[r2SCAN+rVV10] adsorbate-free Mo(110), Ti atom (in Cl2Ti; bonded to 2 Cl, and to 4 Mo of the surface) of reacted TiCl4 (split into Cl2Ti (on Mo) and 2 × Cl (on Mo)), coverage 0.89 per nm² (remark: other products may be lower): d(Ti–Cl) = 2.34 Å, closest Ti–Mo contact distance to the surface = 2.60 Å, longest Ti–Mo bond length to the surface = 3.01 Å, height z (z = 0 at the top heavy atom of the adsorbate-free surface) = 2.1 Å
[optB88-vdW//rev-vdW-DF2] the reaction CH2OH* → HCHO* + H* on Mo/N-terminated β-Mo2N(001) (remark: the same calculation in rev-vdW-DF2 missed its lab check; the program warned about an electronic state): energy barrier for the surface reaction from the adsorbed initial state = 0.66 eV
[r2SCAN] AlN with 8.33% cation-site La doping in the layered-hexagonal (h-BN-type) phase, layers held planar, clamped to the wurtzite phase's (0001) plane at 0% biaxial strain, one quasi-random Al44La4N48 cell (remark: not checked against measurements): lattice parameter a = 3.184 Å, c-axis lattice constant = 4.810 Å
[r2SCAN+rVV10] di-sec-butylamine adsorbed on hydroxylated α-Al2O3(0001), with 15.3 bridging OH per nm², coverage 0.73 per nm², intact: shortest hydrogen bond donated by surface O-H groups, H···N distance = 2.19 Å, maximum change in C–N bond length upon adsorption = 0.013 Å
[r2SCAN+rVV10] amorphous Hf₂Si₂O₅N₂ network, reaction Hf-N + H2O → Hf-OH + H-N of one molecule with one Hf-N bond, at one 2.08 Å bond picked as typical, with the attacked Hf bonded to 5 O and 2 N, and the leaving N to 1 Si and 2 Hf at angles of 106° and 122° to the bond (remark: this method missed its lab check on reaction energies; a learned potential made the glass; other bonds change too; the search is unsure in glasses with a metal; the attacked bond doesn't fully break): energy of the product minus that of the free molecule plus the empty glass = 0.17 eV
[optB88-vdW//rev-vdW-DF2] H2O adsorbed on Co/Si-terminated CoSi(100) (remark: the same calculation in rev-vdW-DF2 missed its lab check): adsorbate binding energy (negative = attractive) = -0.68 eV
[HSE06 (partly with r2SCAN force constants) + T-matrix and Boltzmann transport] rutile SnO₂ (P4₂/mnm), scandium substituting for tin, charge -1, no free-carrier scattering, 1e20 defects/cm³, averaged over directions (remark: the same calculation in r2SCAN missed its lab check on dopants that give free carriers): lattice thermal conductivity at 300 K with defect scattering from the mass difference only = 42.5 W/(m·K)
[harmonic transition-state theory on r2SCAN+rVV10//rev-vdW-DF2] the reaction CH2* → CH* + H* on W(110) (remark: the same calculation in rev-vdW-DF2 missed its lab check on barriers): log10 of the forward rate constant in s⁻¹ at 200 °C = 12.8, log10 of the forward rate constant in s⁻¹ at 300 °C = 12.9, log10 of the forward rate constant in s⁻¹ at 400 °C = 12.9, log10(k_rev/s⁻¹) at 300 °C, per site at unit coverages = 3.0
[r2SCAN+rVV10] rock salt-type GaN:Mg,Nb (8.33% Mg, 4.17% Nb, relative to all cations), stress-free, one quasi-random Ga42Mg4Nb2N48 cell (remark: this method missed its lab check): energy above the wurtzite phase = 717.0 meV per formula unit
[RPA+rSE@PBEsol//r2SCAN+rVV10] HF on the fully Si–CH₃ terminated Si(111) surface, coverage 0.87 per nm², intact (remark: not checked against measurements): electronic adsorption energy ΔE_ads, exothermic negative = -0.12 eV
[r2SCAN+rVV10] 4-atom Cu cluster on hydroxylated monoclinic HfO2(-111), with 2.3 terminal OH and 2.3 bridging OH per nm², lowest form found, unreacted with the surface (remark: this method missed its lab check): −E_form per atom of the adsorbed cluster, relative to isolated adatoms (positive = stable) = 1.34 eV, binding energy of one atom to the rest of the adsorbed cluster, relative to an isolated adatom (positive if bound) = 2.16 eV, E/atom above the bulk metal = 1.38 eV, binding energy per atom relative to free atoms (positive = bound) = 2.76 eV, fragmentation energy, N → 2 + 2 atoms, both fragments adsorbed = 1.01 eV
[rev-vdW-DF2] the reaction SiH2F* → SiH2* + F* on Si-terminated tetragonal MoSi2(112) (remark: not checked against measurements): reaction energy with each species adsorbed separately = -0.45 eV
[ωB97X-D3(BJ)] gaseous [ZnCl2]2, name: zinc dichloride dimer: Hirshfeld charge on each Zn atom = 0.48 e, least positive Hirshfeld charge at a single Cl center = -0.31 e, highest Hirshfeld charge on any Cl atom = -0.17 e
[HSE06-D3(BJ)//r2SCAN+rVV10] GaN(101̄0) surface with one OH on every surface Ga atom and one H on every surface N atom, etch step *Ga + *OH + HCl(g) + H2O(g) → *Ga-Cl + H2O(g) + H2O(g) (HCl turning OH into H2O, with H2O as the proton's relay), 0.99 nm² cell: calculated electronic gap of the starting thin slab model, counting surface states = 3.84 eV, vacuum-aligned HOMO level of the starting slab = -7.13 eV, pre-reaction lowest unoccupied energy level of the slab with respect to vacuum = -3.30 eV, calculated band gap of the thin slab at the transition state, including surface states = 3.82 eV, calculated electronic band gap of the thin slab model at the end of the step, including surface states, with any evolved gas removed = 3.85 eV, top of the slab's occupied states relative to vacuum at the end of the step, with any evolved gas removed = -7.42 eV
[r2SCAN] Mg-Zr co-doped wurtzite AlN with 16.7% Mg and 16.7% Zr on the cation sites, (0001) film at -3% biaxial strain, one quasi-random Al32Mg8Zr8N48 cell, single domain (remark: not checked against measurements): stiffness matrix element C11 = 333 GPa, stiffness matrix element C12 = 160 GPa, stiffness matrix element C13 = 121 GPa, stiffness matrix element C33 = 309 GPa, stiffness matrix element C44 = 78 GPa
[a mean-field microkinetic model on optB88-vdW//rev-vdW-DF2 (worse than guessing on published processes)] TaI₅/SiH₂I₂ thermal ALD of TaSi₂ (TaI₅ dosed first) on Si-terminated TaSi₂(101̄2), doses: 10 Pa for 2 s then 100 Pa for 10 s, with 5 s purges (remark: this model missed its lab check; growth from the precursor alone may be false; saturation is unsure, as dense layers rebuild the surface; etching; that may be false, as this functional puts deposition too far uphill; the amount may depend on the film's assumed reach): net growth per cycle of silicon at a deposition temperature of 300 °C = -3.1 atoms/nm², net growth per cycle of tantalum at a deposition temperature of 300 °C = -1.5 atoms/nm², net growth per cycle of silicon at a deposition temperature of 400 °C = -10 atoms/nm², net growth per cycle of tantalum at a deposition temperature of 400 °C = -5.0 atoms/nm²